PBE0-D3(BJ)//ωB97X-D3(BJ) gives the gas-phase dissociation EtCOMe → CH3CH2CO + CH3 (parent molecule: 2-butanone) (remark: not checked against measurements) a dissociation energy at 0 K of 3.52 eV.

HSE06 on r2SCAN geometries gives interstitial Ge in a-SiN:H with 20 at.% H (mean over cells' lowest sites) (remark: not checked against measurements; the glass is a bond-switching model; the guest binds to a flaw of the glass in some cells; a charge between them is left out, as it didn't stay on the guest) an E(4+/2+) - E_VBM of 0.01 eV.

one-shot HSE06 on r2SCAN+rVV10 orbitals and geometries gives the 10-cation-layer free-standing (11-20) slab of hexagonal wurtzite AlN (P63mc) (with 3 HF taken up on each face per 27 Å² cell) (remark: this method missed its lab check; sensitive to the arrangement of H; the k-mesh can miss a band edge) an ionization energy from the bulk VBM averaged over both surfaces of 7.70 eV.

transition-state theory on r2SCAN+rVV10 predicts that the reaction SiH2(NEt2)2 → SiH(NEt2)2* + H* (SiH2(NEt2)2 = bis(diethylamino)silane) on bare W(110) (1.13 nm² cell, gas at 10 Pa) (remark: this method missed its lab check on sticking probabilities; crowded by its periodic images) has an Arrhenius activation energy of the surface reaction starting from the adsorbed state at 250 °C of 0.08 eV, a log10 of the pre-exponential factor for the reaction from the adsorbed state in s⁻¹ at 250 °C of 13.4 and a log10 of the surface reaction rate constant relative to the adsorbed state, k in s⁻¹, T = 250 °C of 12.6.

RPBE gives the N–vacancy complex in Fe (space group Im-3m) (ferromagnetic, N next to 5 Fe) a nearest N–Fe separation of 1.81 Å and a distance from N to the nearest ideal Fe lattice site (vacant) of 1.31 Å.

transition-state theory on HSE06-D3(BJ)//r2SCAN+rVV10 gives tricarbonyl(trimethylenemethane)ruthenium adsorbed on a full inhibitor layer of (dimethylamino)trimethylsilane (bound by SiMe3(NMe2) + H* → SiC3H9* + C2H7N; 2.5 per nm²), less one molecule per cell, on amorphous HfO2 surface with an OH density of 6.7 nm⁻² (1.19 nm² cell) (remark: not checked against measurements; one patch of a glass that a learned potential made; with estimated vibrations) an activation energy for molecular desorption from the Arrhenius equation at 250 °C of 0.80 eV, a base-10 logarithm of the rate constant for desorption of the intact molecule in s⁻¹ at 150 °C of 8.0, a base-10 logarithm of the rate constant for desorption of the intact molecule in s⁻¹ at 250 °C of 9.9 and a base-10 logarithm of the rate constant for desorption of the intact molecule in s⁻¹ at 350 °C of 11.1.

RPBE//r2SCAN+rVV10 gives the reaction C2H4(g) → C2H4* (addition to dangling bonds; one C atom bonds to the bare site) at a bare C atom on otherwise H-covered diamond(001)-2×1 (a neighbouring C bears H, 1.01 nm² cell) (remark: r2SCAN+rVV10 missed its lab check on barriers) an Ea (relative to the adsorbed state) of 0.35 eV, a relative energy of the transition state (zero = separated reactants) of 0.50 eV, a reverse reaction barrier of 0.75 eV and an energetic span δE, max(Ej − Ei) with state j after state i of 0.50 eV.

r2SCAN+rVV10 gives vacancy-compensated Mg-doped Pca2₁ ZrO2, Mg on 3.12% of cation sites and vacancies on 1.56% of O sites ((001) film at -1% biaxial strain, one quasi-random Zr31MgO63 cell, uniform polarization reversal through the tetragonal structure) (remark: not checked against measurements) a ΔEsw (switching barrier) of 32.8 meV per formula unit, a relative energy of the reversed state (initial state = 0, dopants not redistributed) of 8.7 meV per formula unit and a switched charge density along c divided by two (Ps) of 52.5 μC/cm².

scalar-relativistic ωB97M-V gives a pair of neutral Pt and Pb atoms in vacuum (lowest electronic state found, relative to the separate atoms) (remark: not checked against measurements) a pair potential V(r) at r = 1 Å of 387.5 eV and a pair potential V(r) at r = 1.1 Å of 248.4 eV.

rev-vdW-DF2//r2SCAN+rVV10 predicts that the reaction Mo(PhEt)2 → Mo(PhEt)* + PhEt* (Mo(PhEt)2 = bis(ethylbenzene)molybdenum) at a full inhibitor layer of butanal (bound by butanal → C4H7O* + ½ H2; 5.6 per nm²) on bare TiN(100) (1.78 nm² cell) (remark: not checked against measurements; a structure isn't fully relaxed; a surface atom is drawn up, over an unknown barrier; from a constrained structure, not a true saddle; the inhibitors move aside, over an unknown barrier) has a ΔETS (vs. separated reactants) of 7.79 eV and an inhibitor-induced shift in transition-state energy (inhibited minus uninhibited surface, each at its best site) of 7.58 eV.

r2SCAN-D4//ωB97X-D3(BJ) gives the gas-phase dissociative ionization e⁻ + Ir(iPr-amd) → Ir + iPr-amd⁺ (rearranged) + 2 e⁻ (iPr-amd: N,N'-diisopropylacetamidinato) (remark: not checked against measurements; includes a large, rough spin-orbit shift) a thermochemical threshold at 0 K of 8.89 eV.

B2GP-PLYP-D3(BJ)//ωB97X-D3(BJ) gives the gas-phase EI fragmentation pathway Cr(OH)2 + e⁻ → [Cr(OH)]⁺ + OH + 2e⁻ (remark: not checked against measurements) a thermochemical threshold at 0 K of 11.65 eV.

r2SCAN+rVV10 predicts that the reaction Si-CH3 + H2O → Si-OH + CH4 of one molecule with one Si-CH3 bond in amorphous carbon-doped silicon oxide (SiCOH) with a methyl/Si molar ratio of unity (represented by Si22C22O33H66) (at one 1.84 Å bond picked for a low transition state, with the attacked Si bonded to 3 O and 1 C, and the leaving C to 3 H and 1 Si at angles of 111°, 111° and 112° to the bond) (remark: barely checked against measurements; the glass is a bond-switching model; probably about 0.2 eV too low, to judge by coupled cluster on molecules) has a transition-state energy relative to the gas-phase molecule and pristine glass of 1.48 eV and a barrier to reaction from the molecule's energetically most favourable state beside the bond of 1.92 eV.

DFT-PBEsol predicts that SrTiO3 in the perovskite structure with 1 H_i and 1 Ti-site Sc per 4 f.u. (lowest arrangement found, stress-free, space group P1, pseudocubic axes a ≤ b ≤ c) (remark: the same calculation in PBEsol on the r2SCAN+rVV10 structure missed its lab check) has an ε∞,aa of 5.63, an optical dielectric constant along the b axis of 5.17 and a c-axis electronic dielectric constant of 5.28.

transition-state theory on r2SCAN+rVV10 predicts that (cyclopentadienyl)trimethoxohafnium adsorbed on amorphous Si3N4 with 4.3×10¹⁴ cm⁻² NH2 and 4.3×10¹⁴ cm⁻² NH (1.16 nm² cell) (remark: not checked against measurements; one patch of a glass that a learned potential made; the slab has a lower form) has an activation energy for molecular desorption from the Arrhenius equation at 250 °C of 1.19 eV, a log10 of the attempt frequency for molecular desorption in s⁻¹ at 250 °C of 22.6, a base-10 logarithm of the rate constant for desorption of the intact molecule in s⁻¹ at 150 °C of 8.5, a base-10 logarithm of the rate constant for desorption of the intact molecule in s⁻¹ at 250 °C of 11.2 and a base-10 logarithm of the rate constant for desorption of the intact molecule in s⁻¹ at 350 °C of 13.0.

DLPNO-CCSD(T)/CBS//B3LYP-D4 plus ωB97M-V/SMD solvation predicts that the aqueous reaction SiF3-CH3 + H2O (Si–C cleavage, low-k organosilicate cluster model) (no further explicit waters, etchant at 1 mol/L, direct path with no adduct) (remark: this method missed its lab check) has a maximum Gibbs energy rise from the reactants or any minimum to a later transition state at 25 °C of 207.1 kJ mol⁻¹ and a decadic logarithm of the Eyring–Polanyi rate per bond in s⁻¹ at 25 °C in neat water of -23.5.